{"formula": "the reaction Ru(CH2CHCCH2)* → Ru* + CH2CHCCH2* on Ru(10-15)", "xc": "rev-vdW-DF2", "remark": "this method puts whole depositions too far uphill", "reaction energy with each species adsorbed separately [eV]": -0.01}
{"formula": "bare Mo(110)", "case": "reaction [C5HF6O2]* + MoO2Cl2 → Cl* + [C5HF6O2]MoO2Cl* at a full inhibitor layer of hexafluoroacetylacetone (enol) (bound by Hhfac → C5HO2F6* + ½ H2; 2.6 per nm²), 1.54 nm² cell", "xc": "optB88-vdW//r²SCAN+rVV10", "remark": "not checked against measurements", "energy of the adsorbed products relative to the separated reactants [eV]": 0.70}
{"formula": "a-SiO2 with 4.1 Si-CH3 groups/nm²", "case": "etch step (*O)3Si(CH3) + HF(g) + HF(g) → (*O)3SiF + CH4(g) + HF(g) (HF replacing CH3, with a second HF as the proton's relay), at the Si atom initially coordinated to three O at 1.62, 1.64 and 1.67 Å and one C at 1.85 Å, breaking the 1.85 Å bond, 1.45 nm² supercell", "xc": "HSE06-D3(BJ)//r²SCAN+rVV10 with a ωB97M-V cluster correction", "remark": "not checked against measurements; may include the release of crowding strain; one patch of a glass that a learned potential made; one site of one small amorphous model", "reaction energy from separated reactants to separated products [eV]": -1.62, "relative energy of the adsorbed product state (separated reactants = 0) [eV]": -2.02, "energy to remove the two co-adsorbed product molecules to the gas phase [eV]": 0.41}